Computed values

Q: What does r²SCAN+SOC give for L12 TaRh3 (Pm-3m)?
A: The density of states N(E) averaged over approximately E_F ± 0.2 eV is 0.492 states/eV per atom and the avg. Fermi velocity v_F is 5.525 10⁵ m/s.

Task: estimate the GGA-PBEsol result for Al3TaTi2 (Pmmm, no. 47).
Answer: density of states N(E) averaged over approximately E_F ± 0.2 eV 0.647 states/eV per atom, arithmetic mean of the Voigt and Reuss shear moduli 76.48 GPa, VRH-averaged elastic modulus E 192.9 GPa, direction-averaged Drude plasma frequency 4.481 eV, direction-averaged resistivity scaling figure of merit (ρ_0λ) 11.58 10⁻¹⁶ Ω m² and ν_H 0.261

Q: What does r²SCAN give for Pt3Ni2 (C2/m) (on the lattice of Rh3Ni2)?
A: The density of states N(E) averaged over approximately E_F ± 0.2 eV is 0.974 states/eV per atom, the spin polarization near the Fermi level is -50.90 % and the highest spin magnetic moment among all atomic sites is 0.851 μ_B.

Q: What does HSE give for AuInNi (Imma, no. 74) (+3% [010] uniaxial strain)?
A: The density of states N(E) averaged over approximately E_F ± 0.2 eV is 0.312 states/eV per atom, the E_strained − E_unstrained is 3.851 meV/atom and the longitudinal stress in uniaxial tension (+) or compression (−) is 2.247 GPa.